Computed values

* AlH3(N(CH3)3) adsorbed on Al/Sc-terminated Al3Sc(111) precovered with 2.5 Me-amd per nm², 2.03 nm² cell, Me-amd: N,N'-dimethylacetamidinate: rev-vdW-DF2 (remark: the layer rearranges into a higher form than its reference, and a lower one may exist; it may split as it lands) shortest bond from adsorbate Al to surface Al 2.73 Å, shortest bond from adsorbate Al to surface Sc 2.87 Å, shortest bond from adsorbate H to surface Al 1.89 Å, shortest bond from adsorbate H to surface Sc 1.99 Å, Al-N bond length within the adsorbate 2.16 Å, C-N bond length within the adsorbate 1.48 Å
* Al(N(CH3)2)2(Me-amd) adsorbed on Al-terminated Ni2Al3(10-11), Me-amd: N,N'-dimethylacetamidinate: rev-vdW-DF2 shortest bond from adsorbate Al to surface Al 2.56 Å, shortest bond from adsorbate N to surface Al 2.00 Å, shortest bond from adsorbate C to surface Al 2.10 Å, longest Al-N bond length within the adsorbate 2.04 Å, longest C-N bond length within the adsorbate 1.52 Å, C-C bond length within the adsorbate 1.53 Å
* Al(N(CH3)2)2(EtCp) adsorbed on Al-terminated NiAl(100): rev-vdW-DF2 (remark: an adsorbate's ring lies on the surface, and has nearly left its metal; some starts fell apart, so it may be short-lived) shortest bond from adsorbate Al to surface Al 2.74 Å, shortest bond from adsorbate Al to surface Ni 2.74 Å, shortest bond from adsorbate C to surface Al 2.03 Å, shortest bond from adsorbate N to surface Al 2.02 Å, longest C-C bond length within the adsorbate 1.56 Å, Al-C bond length within the adsorbate 1.98 Å